Compound & System & Method & Remark & Estimated outward kinetic energy of the ejected HfClO$_{2}$ after a recoil of 17.14 eV [eV] \\
\hline
aminated monoclinic HfO2(001), with 3.8 bridging NH2 and 3.8 bridging OH per nm², then modified (NH2 replaced by Cl: 0.9 per nm²) & recoil ejection of HfCl from the surface, outward momentum normal to the surface imparted to the entire HfCl moiety, attached via 5 Hf–O bonds with its Hf lying 2.54 Å beneath the topmost atom, 1.06 nm² simulation cell, 0 K & r2SCAN molecular dynamics & not checked against measurements; it probably comes clear as an ion, and the cost of making it neutral is counted; may be off, as the trajectory didn't conserve energy well & 0.29 \\